Formula, Space group, Case, Functional, Remark, Result
ordered Sc0.25Al0.75N, Pm-3m, -, PBEsol, -, shear modulus (Hill average) 195.1 GPa; Young's modulus (Hill average) 461.3 GPa; Poisson's ratio (Hill average) 0.182; longitudinal speed of sound in a polycrystal 11.05 km/s; transverse speed of sound in a polycrystal 6.887 km/s; elastic Debye temperature 1079 K
gallium niobate(010) slab, Cmmm, 10.0 Å slab, RPBE, doubtful: it includes the strain energy of another functional's geometry, surface energy 0.12 J/m²
ordered W0.5Mo0.5(010) slab, Cmmm, 4.5 Å slab, PBE, -, surface energy 2.89 J/m²
Co2NiSi6 (cobalt nickel silicide), I4/mmm, "(100) facet, 3.8 Å slab", PBE, -, work function 4.71 eV
PtAl intermetallic, -, "(110)-oriented film, t ≈ 13 Å, outermost Al atoms replaced with Ge", PBE+rVV10L, -, density of states within about 0.2 eV of the Fermi level 0.389 states/eV per atom
ordered InP0.5Sb0.5, P3m1, -, PBE, -, formation energy -0.11 eV per atom
InAlO3 (indium aluminum oxide), R3c, -, PBE, -, lattice constant a 5.199 Å; lattice constant c 13.52 Å; density 5.977 g/cm³; mean distance to the nearest neighbour 1.951 Å; shortest distance between two atoms 1.906 Å
W2MoCrN4 (tungsten molybdenum chromium nitride), Cm, "substitutional C impurity at the N site (next to 3 Cr and 3 W), 1 out of 12", PBE+rVV10L, doubtful, net spin moment of the cell 2.799 μB